First-principles data

[rev-vdW-DF2] reaction Sc(Me-amd)Cp2* → Sc(Me-amd)(Cp)* + (Cp)* on Sc/Si-terminated ScSi(010) (axes c < a < b), Me-amd: N,N'-dimethylacetamidinate: Sc–C distance in the transition state, breaking bond = 3.10 Å, transition-state imaginary-mode wavenumber with immobile slab atoms, sign dropped = 33 cm⁻¹, net adsorbate charge at the transition state from Bader analysis = -1.22 e, ZPVE correction to the forward barrier height = -0.04 eV